First-principles data

Compound & Space group & Case & experimental value & Functional & Remark & Result \\
\hline
AlCuY & P31m & point defect Pb_Al, 1 in 9 & - & optB88-vdW & - & density of states within about 0.4 eV of the Fermi level 0.554 states/eV per atom \\
shandite-type Tl2Pd3S2 & - & point defect Ge_Tl (8-fold site), 1 in 8 & - & hybrid DFT (HSE06) & - & density of states within about 0.4 eV of the Fermi level 0.379 states/eV per atom \\
TaTiC2 & I41/amd & point defect N_C, 1 in 16 & - & DFT (PBEsol) & - & density of states within about 0.4 eV of the Fermi level 0.279 states/eV per atom \\
Cu7Au5 & C2/m & neutral point defect O_i, 36-atom cell & - & BEEF-vdW & - & density of states within about 0.4 eV of the Fermi level 0.278 states/eV per atom \\
Sc4BiSe3 & Pmmm & - & - & HISS & - & density of states within about 0.4 eV of the Fermi level 0.449 states/eV per atom \\
MnGaGe & P4/nmm & - & ordered moment 1.66 μB (Cu2Sb type, for Mn, M(I) site) & SCAN+rVV10 & - & density of states within about 0.4 eV of the Fermi level 0.450 states/eV per atom; spin polarisation near the Fermi level -24.55 %; largest spin moment on one atom 3.351 μB \\
TiZrSi & P31m & neutral point defect v_Si (next to 6 Ti and 3 Zr), 27-atom cell & - & r2SCAN-L & - & density of states within about 0.4 eV of the Fermi level 0.915 states/eV per atom \\
alpha-AuTi & - & point defect Pd_Au, 1 in 16 & - & DFT (PBEsol) & - & density of states within about 0.4 eV of the Fermi level 0.607 states/eV per atom \\
MnRh6Ga & Pmmm & Si substituting for Ga, 1 in 4 & - & DFT (r2SCAN) & - & density of states within about 0.4 eV of the Fermi level 0.912 states/eV per atom; net spin moment of the cell 0.001 μB; largest spin moment on one atom 3.523 μB \\
CuZr4P & P4/mcc & point defect C_P, 1 in 4 & - & DFT (r2SCAN) & - & density of states within about 0.4 eV of the Fermi level 0.878 states/eV per atom \\
Au & Im-3m & - & - & mBEEF & - & density of states within about 0.4 eV of the Fermi level 0.276 states/eV per atom \\
FeYGe2 & R-3m & neutral point defect v_Y, 32-atom cell & - & optB86b-vdW & not the ground state & density of states within about 0.4 eV of the Fermi level 0.860 states/eV per atom; spin polarisation near the Fermi level -39.31 %; largest spin moment on one atom 1.902 μB \\